Calculated properties

non-crystalline In–Ga–Zn oxide with [In]:[Ga]:[Zn] = 1:1:2, O atom (bonded to 2 In and 1 Zn at 1.91 to 2.05 Å), quenched structure 8, no defects by r2SCAN with semicore states (remark: such values missed their lab check; a learned potential made the glass) -> ¹⁷O quadrupolar coupling constant C_Q 5.54 MHz
non-crystalline In-Zn oxide of metal composition In:Zn = 1:3, O atom (bonded to 3 In and 1 Zn; 3.50 Å from the defect) at an O vacancy with one H 2.4 Å away (charge -1; as H on metal; the missing O was bonded to 1 In and 3 Zn; the metals nearest to the vacant site are In at 1.7 Å, Zn at 1.8 Å, Zn at 2.0 Å, Zn at 2.3 Å and In at 3.3 Å) by r2SCAN (remark: such values missed their lab check; a learned potential made the glass; it may ionize in a larger cell; metals trap two of the electrons, and in HSE06 such forms are almost never as stable as charge +1) -> ¹⁷O quadrupolar coupling constant C_Q 3.97 MHz, η (EFG) 0.38
non-crystalline Ga-Zn oxide of metal composition Ga:Zn = 5:1, O atom (bonded to 3 Ga; 3.30 Å from the defect) at an O vacancy (charge +2; the missing O was bonded to 3 Ga; nearest metals Ga at 2.2 Å, Ga at 2.4 Å, Ga at 2.5 Å, Ga at 2.5 Å and Ga at 2.8 Å) by r2SCAN (remark: such values missed their lab check; a learned potential made the glass; includes a lasting rearrangement of the glass) -> ¹⁷O quadrupolar coupling constant C_Q 6.54 MHz, η (EFG) 0.14
non-crystalline In-Ga oxide of metal composition In:Ga = 1:2, O atom (bonded to 1 In and 2 Ga; 3.97 Å from the defect) at an O vacancy (charge +2; the missing O was bonded to 2 In and 1 Ga; nearest metals Ga at 2.1 Å, In at 2.2 Å, In at 2.4 Å, Ga at 2.9 Å and Ga at 3.4 Å) by HSE06 on r2SCAN geometries (remark: such values missed their lab check; a learned potential made the glass) -> ¹⁷O quadrupolar coupling constant C_Q 4.88 MHz